Relaxed structures from a DFT study of a Si dangling bond (backed by three Si) near the interface of Al2O3 on Si(001)

They can include metastable forms and reference structures, such as a clean host or a free molecule. Learned potentials proposed many of the starting structures, and made any amorphous part.

A reaction's end (Al54H5O93Si104, charge -1), relaxed in r2SCAN:
256
Lattice="10.8885 0 0 0 10.8885 0 0.0498 0.3116 31.9149" pbc="T T T"
O 1.417 4.203 0.082
O 3.982 7.074 0.132
Si 10.267 0.332 0.486
Si 8.415 2.663 0.518
Si 6.028 10.395 0.509
Si 0.227 5.282 0.555
Si 5.047 5.891 0.558
Si 3.007 8.256 0.742
Si 7.73 8.69 0.716
Si 2.471 3.083 0.753
Si 6.934 1.323 1.794
Si 1.38 6.93 1.849
Si 1.23 1.4 1.858
Si 9.537 4.202 1.924
Si 6.744 6.927 1.881
Si 4.065 4.262 1.973
Si 9.541 9.539 1.955
Si 4.29 9.686 2.006
Si 5.522 2.785 3.13
Si 2.754 0.149 3.189
Si 8.16 5.579 3.215
Si 8.226 0.073 3.319
Si 10.875 2.806 3.295
Si 2.704 5.603 3.322
Si 0.034 8.213 3.276
Si 5.496 8.254 3.386
Si 4.119 1.494 4.562
Si 1.351 4.195 4.635
Si 6.826 4.168 4.56
Si 9.531 6.895 4.633
Si 1.415 9.638 4.572
Si 9.546 1.466 4.672
Si 4.082 6.925 4.687
Si 6.865 9.622 4.697
Si 0.054 0.097 5.964
Si 5.459 0.128 5.975
Si 2.757 2.841 5.955
Si 8.172 2.843 5.984
Si 5.472 5.528 5.959
Si 10.891 5.544 6.003
Si 2.733 8.302 6.003
Si 8.221 8.266 6.03
Si 1.402 1.468 7.33
Si 4.108 4.195 7.327
Si 6.829 6.893 7.345
Si 6.819 1.483 7.353
Si 9.538 4.187 7.361
Si 1.375 6.928 7.351
Si 9.59 9.648 7.35
Si 4.103 9.65 7.352
Si 2.742 0.111 8.712
Si 8.214 0.12 8.696
Si 0.022 2.818 8.699
Si 5.458 2.855 8.7
Si 2.759 5.561 8.689
Si 8.194 5.556 8.719
Si 0.037 8.297 8.717
Si 5.47 8.276 8.698
Si 4.105 1.484 10.042
Si 1.385 4.201 10.038
Si 6.853 9.639 10.047
Si 9.555 1.472 10.098
Si 6.831 4.199 10.073
Si 4.119 6.911 10.074
Si 9.55 6.953 10.058
Si 1.381 9.648 10.098
Si 5.508 0.153 11.372
Si 2.731 2.823 11.392
Si 8.164 2.831 11.446
Si 0.03 5.589 11.378
Si 5.522 5.585 11.448
Si 2.748 8.268 11.428
Si 8.199 8.295 11.446
Si 10.904 10.998 11.485
Si 4.147 4.152 12.699
Si 9.525 4.268 12.717
Si 4.168 9.663 12.681
Si 1.39 1.496 12.815
Si 6.819 1.458 12.845
Si 1.367 6.911 12.791
Si 6.889 6.943 12.861
Si 9.507 9.655 12.864
Si 2.812 5.499 14.014
Si 10.832 2.922 14.066
Si 5.517 8.403 14.111
Si 2.841 10.969 14.069
Si 5.437 2.84 14.171
Si 8.261 5.553 14.237
Si 10.865 8.255 14.18
Si 8.14 11.015 14.29
Si 4.135 6.956 15.267
Si 1.43 4.178 15.371
Si 1.419 9.661 15.382
Si 9.488 1.643 15.534
Si 6.81 4.18 15.54
Si 4.089 1.453 15.565
Si 9.584 6.925 15.7
Si 6.752 9.665 15.732
Si 0.451 0.596 16.433
Si 2.155 2.275 16.578
Si 2.662 8.128 16.623
Si 5.672 5.888 16.651
Si 0.51 5.795 16.765
Si 7.944 2.725 17.045
Si 7.958 8.083 17.043
Si 5.582 0.422 17.105
O 1.565 7.006 17.184
O 6.838 6.881 17.311
O 6.956 1.378 17.519
H 4.87 5.348 17.766
O 3.596 8.721 17.789
H 0.142 0.314 17.863
O 2.213 2.358 18.242
O 0.426 5.029 18.213
O 8.509 8.745 18.408
O 8.273 3.36 18.471
O 5.182 0.379 18.744
Al 1.625 0.864 19.29
Al 1.085 3.636 19.25
O 1.531 10.038 19.277
Al 7.023 0.899 19.413
Al 3.746 8.289 19.452
O 8.787 0.626 19.602
O 2.531 4.688 19.569
O 5.45 7.647 19.58
O 0.351 2.066 19.675
Al 1.184 6.063 19.739
O 5.455 4.716 19.822
O 7.943 5.641 19.851
Al 8.655 9.651 19.934
Al 6.281 6.189 20.006
O 2.269 7.487 20.003
Al 7.626 3.802 20.141
O 10.711 7.222 20.082
O 6.585 2.31 20.318
O 6.913 10.178 20.32
Al 4.443 0.215 20.432
Al 0.878 8.796 20.352
O 2.901 1.063 20.518
Al 9.836 1.625 20.622
Al 3.931 4.447 20.562
O 0.321 4.694 20.584
Al 9.14 6.658 20.697
O 4.294 9.407 20.716
O 10.192 9.65 20.791
Al 6.04 8.716 20.983
O 9.078 3.159 21.148
O 8.104 8.133 21.09
O 4.155 3.056 21.619
O 6.12 6.663 21.762
O 5.239 0.749 21.932
O 10.631 0.956 22.033
O 6.945 4.085 22.047
O 3.431 5.519 21.985
Al 2.837 1.928 22.064
Al 5.867 2.521 22.069
Al 10.462 4.468 22.146
O 1.4 9.237 22.102
O 9.107 5.715 22.223
O 1.551 3.137 22.374
Al 10.662 10.061 22.509
Al 4.672 6.493 22.739
O 6.243 9.162 22.744
O 7.389 1.694 22.898
Al 8.234 8.472 22.893
Al 6.692 10.955 22.912
Al 8.347 3.146 22.961
Al 2.2 4.669 22.968
O 0.748 5.634 23.054
Al 7.246 5.602 23.095
O 10.024 8.329 23.166
O 8.383 10.247 23.24
O 2.196 0.906 23.327
O 4.005 7.989 23.255
O 10.092 3.195 23.43
Al 2.455 8.807 23.402
Al 0.451 1.832 23.505
Al 0.049 7.027 23.945
O 5.32 2.754 23.962
O 5.513 5.592 23.964
O 7.679 7.173 23.954
O 10.775 10.849 24.235
O 7.979 4.377 24.299
Al 5.006 9.205 24.278
O 3.026 4.153 24.412
O 5.765 10.855 24.503
O 1.494 7.881 24.566
Al 4.783 4.232 24.704
O 3.235 9.791 24.714
Al 9.16 10.522 24.834
Al 2.172 0.478 25.09
Al 5.102 1.45 25.094
O 1.069 2.096 25.276
O 10.271 6.203 25.345
Al 8.895 5.101 25.585
Al 7.426 7.712 25.649
O 5.734 8.31 25.635
O 3.471 1.606 25.687
O 8.578 9.082 25.686
Al 2.343 3.195 25.851
O 8.566 0.652 26.162
Al 2.031 8.48 26.196
O 7.739 6.125 26.438
O 1.473 10.262 26.439
O 4.525 4.382 26.474
O 1.879 4.952 26.525
O 5.894 2.05 26.563
O 3.497 7.472 26.747
O 9.914 4.264 26.78
Al 0.31 5.782 26.903
Al 3.419 5.738 27.054
Al 7.379 1.41 27.174
O 0.824 7.56 27.157
Al 5.209 8.146 27.41
Al 8.256 9.795 27.358
O 2.772 2.928 27.727
Al 4.754 2.902 27.687
O 7.28 8.325 27.658
Al 0.454 10.904 27.765
O 9.967 9.767 27.932
Al 9.715 3.009 27.955
O 7.996 2.702 28.14
Al 7.639 6.628 28.168
O 7.083 10.927 28.213
O 10.678 1.581 28.283
O 5.68 6.587 28.264
O 4.712 9.48 28.343
O 9.467 6.922 28.504
Al 10.668 8.173 28.459
O 0.56 5.287 28.667
O 4.464 1.395 28.79
O 3.351 5.315 28.83
O 5.642 3.823 28.939
Al 1.936 4.238 28.872
Al 2.73 1.582 28.965
O 1.84 10.974 28.954
Al 5.483 10.783 29.13
O 7.978 5.282 29.297
Al 5.032 5.438 29.42
Al 7.329 3.681 29.512
O 9.926 3.581 29.616
Al 9.845 5.454 29.61
O 1.676 2.749 29.883
O 0.593 8.616 29.855
Al 10.878 2.179 30.217
Al 1.366 9.996 30.405
O 5.727 10.875 30.848
O 0.278 0.462 30.934
O 5.512 5.576 31.045
O 7.554 3.207 31.133
O 10.319 6.017 31.174
H 8.194 8.61 31.246
O 2.567 9.624 31.54
H 3.369 2.797 31.59
H 8.889 0.356 31.851
O 9.963 2.308 31.876

A reaction's end (Al54H5O93Si104, charge -1), relaxed in r2SCAN:
256
Lattice="10.8885 0 0 0 10.8885 0 0.0498 0.3116 31.9149" pbc="T T T"
O 1.525 4.292 0.018
Si 0.291 5.313 0.515
Si 6.055 10.45 0.501
Si 8.367 2.602 0.569
Si 10.735 0.487 0.716
Si 2.704 3.307 0.723
Si 3.036 8.309 0.705
Si 7.835 8.827 0.712
Si 1.428 6.969 1.818
Si 6.813 7.01 1.824
Si 6.862 1.372 1.869
Si 1.506 1.627 1.913
Si 9.593 4.191 1.862
Si 4.303 4.505 1.888
Si 9.555 9.766 1.943
Si 4.34 9.702 1.993
Si 5.462 2.875 3.137
Si 8.2 5.596 3.137
Si 2.859 0.188 3.215
Si 0.07 8.324 3.183
Si 0.04 2.872 3.302
Si 2.778 5.621 3.267
Si 8.217 0.175 3.371
Si 5.545 8.276 3.363
Si 6.855 4.212 4.523
Si 9.56 6.966 4.544
Si 1.448 9.694 4.545
Si 4.176 1.544 4.602
Si 1.409 4.277 4.621
Si 9.59 1.537 4.683
Si 4.106 6.961 4.657
Si 6.888 9.65 4.7
Si 5.507 5.574 5.931
Si 0.089 0.142 5.954
Si 5.495 0.157 5.991
Si 2.779 2.887 5.952
Si 8.205 2.915 5.975
Si 0.026 5.619 5.954
Si 2.769 8.349 5.975
Si 8.256 8.292 6.004
Si 1.427 1.515 7.326
Si 6.862 1.528 7.341
Si 4.145 4.238 7.309
Si 9.569 4.263 7.339
Si 6.856 6.929 7.329
Si 1.403 6.978 7.323
Si 9.621 9.68 7.328
Si 4.126 9.687 7.351
Si 2.765 0.151 8.705
Si 8.246 0.154 8.679
Si 0.042 2.873 8.68
Si 5.487 2.892 8.685
Si 2.785 5.602 8.665
Si 8.215 5.601 8.713
Si 0.065 8.334 8.702
Si 5.496 8.307 8.687
Si 4.132 1.521 10.031
Si 1.414 4.241 10.022
Si 9.576 6.992 10.047
Si 6.878 9.675 10.032
Si 9.58 1.513 10.08
Si 6.854 4.234 10.062
Si 4.142 6.943 10.062
Si 1.404 9.684 10.087
Si 5.53 0.183 11.359
Si 2.752 2.857 11.381
Si 8.183 2.861 11.435
Si 0.052 5.62 11.364
Si 5.539 5.612 11.438
Si 2.769 8.299 11.416
Si 8.218 8.327 11.436
Si 0.035 0.145 11.47
Si 4.167 4.18 12.696
Si 9.546 4.295 12.705
Si 4.189 9.692 12.67
Si 1.409 1.525 12.804
Si 6.836 1.486 12.836
Si 1.387 6.938 12.779
Si 6.907 6.969 12.85
Si 9.526 9.687 12.851
Si 2.825 5.522 14.008
Si 10.844 2.944 14.057
Si 5.53 8.423 14.101
Si 2.857 10.995 14.058
Si 5.453 2.862 14.169
Si 8.274 5.572 14.227
Si 10.88 8.278 14.166
Si 8.152 0.149 14.279
Si 4.151 6.975 15.262
Si 1.443 4.195 15.364
Si 1.439 9.676 15.368
Si 9.498 1.66 15.526
Si 6.829 4.195 15.542
Si 4.098 1.475 15.563
Si 9.596 6.945 15.684
Si 6.764 9.683 15.721
Si 0.463 0.608 16.413
Si 2.157 2.289 16.574
Si 5.685 5.903 16.648
Si 2.671 8.139 16.618
Si 0.515 5.808 16.754
Si 7.969 8.098 17.03
Si 5.582 0.429 17.098
Si 7.952 2.725 17.051
O 1.571 7.017 17.167
O 6.846 6.903 17.3
O 6.956 1.381 17.519
H 0.153 0.323 17.844
H 4.888 5.361 17.767
O 3.59 8.72 17.802
O 2.184 2.358 18.241
O 0.423 5.039 18.2
O 8.515 8.747 18.401
O 8.287 3.341 18.484
O 5.178 0.375 18.739
Al 1.043 3.627 19.248
Al 1.597 0.85 19.279
O 1.49 10.025 19.283
Al 7.01 0.88 19.413
Al 3.727 8.26 19.458
O 8.772 0.603 19.607
O 2.484 4.667 19.602
O 5.427 7.609 19.605
O 0.327 2.049 19.681
Al 1.149 6.048 19.748
O 5.406 4.694 19.827
O 7.915 5.606 19.868
Al 8.638 9.626 19.937
Al 6.253 6.148 20.041
O 2.242 7.47 20.005
O 10.683 7.209 20.095
Al 7.631 3.769 20.154
O 6.574 2.291 20.319
O 6.9 10.153 20.314
Al 4.418 0.203 20.424
Al 0.851 8.78 20.361
O 2.872 1.046 20.514
Al 9.822 1.591 20.634
Al 3.894 4.422 20.577
O 0.246 4.685 20.563
Al 9.121 6.617 20.713
O 4.274 9.394 20.705
O 10.162 9.625 20.81
Al 6.017 8.706 20.975
O 8.075 8.096 21.092
O 9.067 3.123 21.172
O 4.122 3.026 21.63
O 6.102 6.606 21.792
O 5.227 0.72 21.922
O 10.608 0.923 22.047
O 3.403 5.494 22.001
Al 2.78 1.918 22.057
Al 5.842 2.49 22.069
O 6.922 4.047 22.056
Al 10.444 4.414 22.149
O 1.371 9.21 22.117
O 9.082 5.675 22.242
O 1.494 3.133 22.346
Al 10.628 10.027 22.524
O 6.211 9.128 22.74
Al 4.648 6.457 22.76
O 7.367 1.657 22.904
Al 8.198 8.432 22.898
Al 6.666 10.921 22.912
Al 8.32 3.11 22.98
Al 2.168 4.642 22.971
O 0.717 5.604 23.053
Al 7.215 5.564 23.107
O 9.989 8.293 23.181
O 2.16 0.913 23.344
O 3.973 7.953 23.267
O 8.348 10.206 23.253
Al 2.421 8.767 23.416
Al 0.406 1.785 23.536
O 10.063 3.156 23.46
O 5.294 2.711 23.965
O 5.476 5.551 23.991
Al 10.895 6.981 23.953
O 7.643 7.138 23.967
O 10.733 10.819 24.248
O 7.94 4.335 24.313
Al 4.974 9.173 24.279
O 2.987 4.085 24.399
O 5.74 10.817 24.504
O 1.453 7.845 24.58
Al 4.738 4.181 24.704
O 3.208 9.779 24.698
Al 9.119 10.482 24.848
Al 2.156 0.446 25.103
Al 5.079 1.41 25.098
O 1.038 2.046 25.311
O 10.235 6.145 25.353
Al 8.858 5.047 25.599
O 5.693 8.275 25.644
O 3.453 1.575 25.722
Al 7.385 7.667 25.663
O 8.536 9.043 25.705
Al 2.304 3.169 25.869
O 8.552 0.616 26.185
Al 1.97 8.42 26.218
O 7.711 6.081 26.45
O 1.432 10.209 26.438
O 4.448 4.307 26.475
O 1.829 4.923 26.476
O 5.876 2.003 26.566
O 9.86 4.205 26.808
O 3.444 7.426 26.752
Al 0.271 5.718 26.908
Al 3.353 5.685 27.05
Al 7.354 1.363 27.192
O 0.772 7.5 27.184
Al 5.16 8.089 27.416
Al 8.216 9.733 27.379
Al 4.691 2.82 27.669
O 7.235 8.266 27.673
O 2.692 2.891 27.761
Al 0.4 10.851 27.755
Al 9.668 2.968 28.006
O 9.928 9.705 27.962
O 7.957 2.638 28.191
O 5.625 6.503 28.214
Al 7.595 6.57 28.182
O 7.042 10.869 28.214
O 10.602 1.507 28.34
O 4.673 9.41 28.377
O 9.421 6.873 28.542
Al 10.632 8.114 28.499
O 0.513 5.202 28.666
O 4.402 1.321 28.767
O 3.283 5.265 28.824
O 5.584 3.736 28.927
O 1.777 10.926 28.943
Al 2.676 1.53 28.978
Al 1.889 4.176 28.97
Al 5.445 10.731 29.137
O 7.944 5.207 29.298
Al 4.971 5.352 29.366
Al 7.257 3.622 29.544
Al 9.806 5.396 29.628
O 9.904 3.512 29.686
O 1.624 2.664 29.937
O 0.587 8.564 29.879
Al 10.818 2.066 30.216
Al 1.356 9.954 30.402
H 6.252 7.793 30.849
O 5.731 10.924 30.843
O 0.332 0.424 31.032
O 5.442 5.501 30.988
O 7.545 3.152 31.158
O 10.333 6.009 31.153
H 8.367 8.774 31.261
H 3.476 2.927 31.522
O 2.539 9.734 31.583
Si 5.54 6.885 31.82
O 9.798 2.018 31.911
O 4.033 7.526 31.863

A reaction's end (Al54H5O93Si104, charge -1), relaxed in r2SCAN:
256
Lattice="10.8885 0 0 0 10.8885 0 0.0498 0.3116 31.9149" pbc="T T T"
O 1.482 4.26 0.015
O 4.024 7.069 0.117
Si 7.905 8.71 0.352
Si 0.256 5.299 0.52
Si 5.151 5.941 0.538
Si 6.108 10.353 0.455
Si 8.37 2.565 0.566
Si 10.687 0.405 0.707
Si 2.589 3.205 0.696
Si 3.064 8.257 0.725
Si 6.865 1.305 1.834
Si 1.386 6.975 1.81
Si 6.878 7.076 1.756
Si 1.443 1.553 1.939
Si 9.576 4.17 1.866
Si 9.435 9.668 1.869
Si 4.134 4.357 1.984
Si 4.364 9.693 1.972
Si 5.535 2.838 3.14
Si 8.199 5.628 3.114
Si 2.865 0.153 3.205
Si 0.026 8.34 3.159
Si 8.228 0.142 3.344
Si 0.022 2.86 3.311
Si 2.721 5.67 3.307
Si 5.573 8.262 3.338
Si 6.871 4.241 4.515
Si 9.564 6.963 4.541
Si 1.426 9.687 4.531
Si 4.166 1.542 4.582
Si 1.393 4.256 4.633
Si 9.57 1.517 4.678
Si 4.122 6.982 4.657
Si 6.889 9.648 4.687
Si 0.082 0.138 5.95
Si 5.501 5.574 5.93
Si 5.5 0.163 5.973
Si 2.781 2.881 5.952
Si 8.202 2.918 5.965
Si 0.026 5.624 5.958
Si 8.254 8.291 5.997
Si 2.755 8.351 5.965
Si 1.421 1.509 7.321
Si 6.859 1.534 7.334
Si 4.144 4.237 7.308
Si 9.565 4.262 7.333
Si 6.854 6.932 7.324
Si 1.404 6.98 7.325
Si 4.119 9.695 7.332
Si 9.616 9.677 7.326
Si 2.763 0.151 8.701
Si 8.243 0.157 8.673
Si 0.04 2.873 8.674
Si 5.486 2.892 8.685
Si 2.784 5.603 8.664
Si 8.213 5.603 8.709
Si 0.062 8.335 8.702
Si 5.49 8.315 8.674
Si 4.128 1.521 10.029
Si 1.411 4.242 10.018
Si 9.573 6.994 10.046
Si 6.873 9.678 10.025
Si 9.578 1.514 10.076
Si 6.854 4.236 10.06
Si 4.141 6.948 10.056
Si 1.402 9.684 10.085
Si 5.528 0.184 11.358
Si 2.75 2.858 11.378
Si 8.182 2.862 11.433
Si 0.05 5.621 11.362
Si 5.539 5.617 11.434
Si 2.768 8.3 11.414
Si 8.215 8.331 11.431
Si 0.034 0.147 11.467
Si 4.165 4.184 12.691
Si 9.545 4.297 12.704
Si 4.188 9.694 12.669
Si 1.407 1.527 12.802
Si 6.835 1.488 12.834
Si 1.385 6.939 12.778
Si 6.906 6.972 12.848
Si 9.524 9.689 12.848
Si 2.824 5.525 14.007
Si 10.844 2.946 14.057
Si 5.53 8.426 14.101
Si 2.857 10.997 14.057
Si 5.451 2.866 14.166
Si 8.274 5.575 14.225
Si 10.879 8.281 14.164
Si 8.151 0.152 14.278
Si 4.15 6.977 15.262
Si 1.443 4.196 15.365
Si 1.438 9.679 15.367
Si 9.498 1.663 15.526
Si 6.829 4.198 15.539
Si 4.098 1.478 15.561
Si 9.596 6.947 15.684
Si 6.764 9.686 15.721
Si 0.461 0.61 16.415
Si 2.157 2.29 16.575
Si 5.685 5.906 16.648
Si 2.671 8.142 16.618
Si 0.516 5.81 16.756
Si 7.97 8.101 17.031
Si 5.583 0.433 17.099
Si 7.951 2.729 17.05
O 1.571 7.021 17.165
O 6.847 6.906 17.298
O 6.957 1.385 17.519
H 0.151 0.322 17.845
H 4.89 5.362 17.766
O 3.591 8.722 17.802
O 2.187 2.36 18.241
O 0.426 5.042 18.203
O 8.517 8.749 18.402
O 8.285 3.347 18.483
O 5.178 0.379 18.739
Al 1.602 0.853 19.284
Al 1.048 3.629 19.25
O 1.492 10.028 19.285
Al 7.013 0.883 19.415
Al 3.73 8.264 19.459
O 8.774 0.607 19.609
O 2.489 4.67 19.603
O 5.431 7.614 19.604
O 0.331 2.052 19.682
O 5.408 4.698 19.828
Al 1.153 6.051 19.753
O 7.917 5.611 19.869
Al 8.64 9.63 19.939
Al 6.254 6.152 20.042
O 2.244 7.474 20.005
O 10.686 7.211 20.097
Al 7.631 3.773 20.155
O 6.575 2.295 20.32
O 6.9 10.156 20.312
Al 4.423 0.207 20.426
Al 0.853 8.783 20.363
O 2.877 1.049 20.516
Al 9.825 1.595 20.635
Al 3.897 4.425 20.581
O 0.253 4.685 20.567
Al 9.122 6.623 20.715
O 4.277 9.397 20.706
O 10.165 9.628 20.811
Al 6.021 8.708 20.979
O 8.078 8.102 21.095
O 9.068 3.126 21.17
O 4.127 3.03 21.633
O 6.103 6.615 21.793
O 5.23 0.724 21.926
O 10.613 0.928 22.048
O 3.406 5.497 22.006
Al 2.788 1.918 22.062
Al 5.845 2.495 22.074
O 6.925 4.053 22.057
O 1.374 9.213 22.118
Al 10.447 4.423 22.152
O 9.085 5.679 22.242
O 1.504 3.134 22.354
Al 10.632 10.031 22.526
O 6.215 9.135 22.743
Al 4.651 6.462 22.763
O 7.368 1.664 22.906
Al 8.203 8.438 22.902
Al 6.669 10.927 22.919
Al 8.324 3.114 22.979
Al 2.173 4.646 22.98
O 0.721 5.608 23.056
Al 7.219 5.568 23.11
O 9.993 8.295 23.184
O 2.164 0.913 23.345
O 3.975 7.959 23.264
O 8.355 10.213 23.253
Al 2.423 8.77 23.418
Al 0.414 1.792 23.534
O 10.068 3.161 23.457
O 5.295 2.718 23.971
O 5.481 5.555 23.993
Al 10.898 6.983 23.96
O 7.649 7.142 23.968
O 10.741 10.821 24.249
O 7.945 4.337 24.313
Al 4.975 9.179 24.279
O 2.992 4.098 24.413
O 5.742 10.824 24.509
O 1.458 7.845 24.582
Al 4.745 4.189 24.715
O 3.21 9.78 24.7
Al 9.124 10.492 24.851
Al 2.155 0.447 25.104
Al 5.079 1.417 25.106
O 1.041 2.054 25.31
O 10.241 6.139 25.358
Al 8.863 5.041 25.605
O 5.693 8.272 25.636
O 3.451 1.576 25.722
Al 7.388 7.669 25.664
O 8.531 9.055 25.703
Al 2.308 3.171 25.874
O 8.562 0.637 26.177
Al 1.975 8.419 26.221
O 7.707 6.075 26.445
O 1.434 10.208 26.439
O 4.464 4.32 26.488
O 1.843 4.927 26.503
O 5.881 2.019 26.571
O 9.864 4.198 26.817
O 3.449 7.426 26.761
Al 0.276 5.72 26.918
Al 3.372 5.689 27.081
Al 7.357 1.365 27.187
O 0.775 7.5 27.183
Al 5.161 8.094 27.404
Al 8.214 9.727 27.384
Al 4.71 2.847 27.686
O 7.235 8.256 27.656
O 2.699 2.899 27.76
Al 0.406 10.837 27.764
Al 9.673 2.957 28.013
O 9.926 9.7 27.957
O 7.958 2.633 28.2
O 5.618 6.509 28.231
Al 7.599 6.563 28.176
O 7.042 10.867 28.202
O 4.668 9.432 28.341
O 10.607 1.494 28.352
O 9.427 6.857 28.52
Al 10.626 8.109 28.496
O 0.517 5.2 28.676
O 4.413 1.339 28.76
O 3.298 5.266 28.863
O 1.796 10.922 28.94
Al 2.686 1.529 28.964
O 5.588 3.762 28.958
Al 1.895 4.176 28.961
Al 5.443 10.74 29.128
O 7.947 5.205 29.297
Al 4.988 5.385 29.427
Al 7.266 3.62 29.551
Al 9.805 5.389 29.625
O 9.912 3.5 29.693
O 1.634 2.658 29.934
O 0.602 8.558 29.86
Al 10.83 2.045 30.219
H 5.815 8.151 30.167
Al 1.402 9.924 30.393
H 6.502 8.227 30.457
O 5.688 10.949 30.835
O 0.386 0.398 31.045
O 5.513 5.529 31.039
O 7.546 3.156 31.166
O 10.321 6.005 31.152
H 3.457 2.903 31.524
O 2.641 9.602 31.494
O 9.789 1.968 31.89
